DFT results

Within DFT-LDA, a 2D slab of S1 Se1 Zr1 in #156 (1 layer) (remark: doubtful) is found to have an IP of 5.95 eV. Within PBE+D3(BJ), a S-on-Se substitution (SSe) (6-fold site) in Bi3 Se4 in #166 (6.25% S) (remark: doubtful) is found to have a near-Fermi-level density of states (DOS, window half-width ≈ 0.4 eV) of 0.336 states/eV per atom. A neutral N vacancy in Al3NO3 in R-3m (56-atom cell, from the pure elements) was studied in PBE+D3 (remark: doubtful: it includes the strain energy of another functional's geometry), where its E_form equals 6.01 eV. Within ADP (force field), the (001) surface of Ni in #225 (10.5 Å film) is found to have a surface energy σ of 2.17 J m⁻². When Ni (Fm-3m) is measured, the mean surface energy is 1.81 J/m² (solid-vapor, at the melting point).